[r2SCAN+rVV10//rev-vdW-DF2] elementary step *Zn(C2H5) + *RuF5 → *Zn(C2H5)F + *RuF4 on the Ru(0001) surface (remark: the same calculation in rev-vdW-DF2 missed its lab check; further bonds break past the saddle): E_act vs. separately adsorbed reactants = 0.06 eV